{"compound": "Ga2PdSiSr", "space_group": "No. 5", "method": "hybrid DFT (HSE06)", "electronic DOS in a window of about ±0.4 eV centered on the Fermi energy [states/eV per atom]": 0.263}
{"compound": "Cs2NbBr2I4", "space_group": "I4/mmm", "system": "Fe substituting for Nb, 1 in 4", "method": "DFT (r2SCAN)", "ΔE_sub [eV]": 0.47}